First-principles data

Q: What does r2SCAN+U+rVV10 give for CdMnGeO4 (space group Pnma)?
A: The bulk modulus is 123 GPa.

Q: What does r²SCAN give for orthorhombic Mo2Mn4Zn3Al2B2 (space group Cmmm)?
A: The bulk modulus is 129 GPa.